Simulation summary

HSE06 hybrid DFT predicts that Ga on Si's site next to interstitial Fe in diamond cubic Si (Fd-3m) (charge 0, spin 3/2, about C3v symmetry, nucleus: Fe with 9 Si at 2.44 to 2.80 Å and 1 Ga at 2.49 Å, part of the defect and with the most spin) has a net spin on the atom (in its Voronoi cell) of 2.799 electrons, a net s spin on the atom (in its PAW sphere) of 0.017 electrons, a net p spin on the atom (in its PAW sphere) of 0.017 electrons and a net d spin on the atom (in its PAW sphere) of 2.727 electrons.
rev-vdW-DF2//r²SCAN+rVV10 gives BCl3 adsorbed on bare monoclinic HfO2(001) (coverage 0.95 per nm², reacted: split into BCl2 (on Hf and O) and Cl (on Hf), 1 B-Cl bond opened) (remark: not checked against measurements; the surface is metastable, as it has a lower form; other products may be lower) a reactive adsorption energy from the gas (negative if exothermic) of -3.98 eV.
r2SCAN meta-GGA gives an O atom (of a hydroxyl; neighbours Ga at 1.98 Å (which has 5 O), Zn at 2.04 Å (5 O), Ga at 2.26 Å (5 O); H at 0.967 Å; 0.97 Å from the defect) at interstitial H (charge +1; as a hydroxyl; nearest metals Zn at 2.4 Å, Ga at 2.6 Å, Ga at 2.6 Å, In at 3.1 Å and Zn at 3.2 Å) in amorphous InGaZnO4 of low density (5.53 g/cm³) (remark: not checked against measurements; a learned potential made the glass; without the cell's charged background, about 0.2 eV higher per unit of positive charge; with the core hole its sign may differ) an initial-state O 1s binding-energy shift (relative to its element's mean in the defect-free film) of 1.04 eV and an initial-state O 1s binding-energy shift (relative to the same atom without the defect) of 1.81 eV.
r2SCAN meta-GGA predicts that Mg incorporated on the Si sublattice next to H at an interstitial site in quartz (silica) (#154) (net spin moment: 1 μB for charge -2, 0 μB for charge -3) (remark: one charge is never the lowest (negative U); the pair isn't bound at some charges; an unsure charge correction; such energies were too low in their lab check) has a vertical photoionization energy (electron release from charge -3) of 3.85 eV and a vertical emission energy if radiative (hole capture at charge -3) of 2.75 eV.
HSE06 hybrid DFT predicts that a substitutional Ga dopant in cubic diamond (carbon) (remark: the host's gap may be too narrow; not checked against measurements) has a transition level above valence band (0/-1) of 1.02 eV and a transition level below conduction band (0/-1) of 4.28 eV.
HSE06 on r²SCAN geometries gives an O atom (bonded to 1 In, 1 Ga and 2 Zn; to 1 In, 1 Ga and 1 Zn without the defect; 2.77 Å from the defect) at an O vacancy holding two H (charge +2; as one H on metal and a hydroxyl; the missing O was bonded to 1 In and 3 Zn; nearest metals Zn at 1.9 Å, Zn at 2.0 Å, Zn at 2.4 Å, In at 2.6 Å and Ga at 3.1 Å) in amorphous In-Ga-Zn oxide (In:Ga:Zn = 1:1:4) (remark: such values missed their lab check; a learned potential made the glass) a quadrupole coupling C_Q of ¹⁷O of -2.79 MHz.
HSE06 hybrid DFT gives the O-site N dopant in amorphous InGaZnO (In/Ga/Zn = 2/1/2) (O site originally coordinated by Ga (1.80 Å), Zn (1.96 Å) and In (2.10 Å)) (remark: a learned potential made the glass; not checked against measurements, and a related check on crystals missed; a single hole may be bound too weakly; one site in one model) a transition level below conduction band (+1/0) of 1.19 eV, a transition level below conduction band (0/-1) of 0.51 eV, a transition level above valence band (+1/0) of 1.07 eV and a transition level above valence band (0/-1) of 1.75 eV.
TASK gives a Ga vacancy with added H near the interface of amorphous SiO2 on amorphous InGaZnO4 (model 2) (z = 2.4 Å into amorphous InGaZnO₄, with z = 0 at interface 1) (remark: one site in one model; a metastable level in HSE06; the glass itself may hold the carrier; the defect moves or rebonds away from this site; includes a wider rearrangement of the stack; the same calculation in HSE06 missed its lab check) a transition level above valence band of amorphous InGaZnO4 (+1/0) of 0.47 eV.
binary-encounter-Bethe (BEB) theory on Hartree-Fock orbitals with an ωB97M-V threshold gives gaseous WOBr (name: bromooxotungsten) (remark: not checked against measurements; Hartree-Fock's electronic state may differ from DFT's) an electron-impact ionization rate coefficient (Maxwellian electrons, kT = 2 eV) of 2.8e-16 m³/s, an electron-impact ionization rate coefficient (Maxwellian electrons, kT = 3 eV) of 2.2e-15 m³/s, an electron-impact ionization rate coefficient (Maxwellian electrons, kT = 5 eV) of 1.4e-14 m³/s and an electron-impact ionization rate coefficient (Maxwellian electrons, kT = 10 eV) of 7.1e-14 m³/s.
r²SCAN+rVV10 gives the removal of one surface atom as Ni(g) on initially bare NiAl(110), after adsorbing 4.3 F per nm² (0.92 nm² cell) (remark: not checked against measurements; a rebuilt layer, which a real surface needn't reach; an upper bound) a removal energy (at the easiest site found, with any ligands taken from the surface) of 5.18 eV.
r2SCAN meta-GGA predicts that a Sc vacancy next to H at an interstitial site in C-type scandium oxide (-2 charge state, on the scandium site with 6 oxygen neighbors between 2.08 and 2.16 Å) (remark: such values missed their lab check) has an initial-state O 1s binding-energy shift from the perfect crystal (one atom 1.5 Å from the defect's centre) of 0.37 eV, an initial-state O 1s binding-energy shift from the perfect crystal (one atom 1.9 Å from the defect's centre) of -0.95 eV, an initial-state O 1s binding-energy shift from the perfect crystal (one atom 2.6 Å from the defect's centre, the lower in value of 2 sorts there) of -1.14 eV, an initial-state O 1s binding-energy shift from the perfect crystal (one atom 2.6 Å from the defect's centre, the higher in value of 2 sorts there) of -0.99 eV, an initial-state O 1s binding-energy shift from the perfect crystal (one atom 2.7 Å from the defect's centre) of -1.15 eV and an initial-state O 1s binding-energy shift from the perfect crystal (one atom 2.9 Å from the defect's centre) of -1.09 eV.
scalar-relativistic r²SCAN predicts that the Ne–V pair (neutral atoms, isolated) (sign convention: + for a positive V end, state: lowest found) has a dipole moment (1.5 Å apart) of -2.44 D, a dipole moment (1.6 Å apart) of -2.15 D, a dipole moment (1.8 Å apart) of -1.77 D, a dipole moment (2 Å apart) of -1.51 D, a dipole moment (2.2 Å apart) of -1.26 D and a dipole moment (2.4 Å apart) of -1.01 D.
RPBE//rev-vdW-DF2 predicts that the bond-breaking step that turns adsorbed TiI₃ into adsorbed TiI₂ plus iodine adatom on N/Ti-terminated TiN(100) (remark: the saddle has no imaginary mode on a rigid slab) has an activation barrier from the adsorbed reactant of 0.54 eV.
LC-ωPBE-D3(BJ)/SMD//B3LYP-D4 with no outer waters and a literature proton hydration energy predicts that the aqueous deprotonation step [SbCl(OH)₅]⁻ → [SbOCl(OH)₄]²⁻ + H⁺ (remark: the same calculation in ωB97M-V/SMD missed its lab check; the method's mean absolute error on like measurements is 4.1 log units) has a pKa at 25 °C of 22.6.
RPBE//rev-vdW-DF2 gives the reaction NiCl₂* + H* → NiCl* + HCl* on Si-terminated NiSi₂(111) an activation barrier from the separately adsorbed reactants of 1.54 eV.
optB88-vdW on rev-vdW-DF2 geometries gives an ordered monolayer of the alcohol C12H26O (R-OH → RO* + ½ H2, R = dodecyl) on bare (110)-oriented molybdenum surface (surface density 4.77 molecules per nm², 1 in each cell) (remark: not checked against measurements) a reaction energy per molecule (from the uncoated surface and the gas, negative if favourable) of -2.99 eV.